First-principles data

Compound, Method, Remark, Work of separation [J/m2]
cubic TaN(100)/rhombohedral Al2O3(01-12) junction, r2SCAN+rVV10, this method failed a lab check: work of separation, 1.41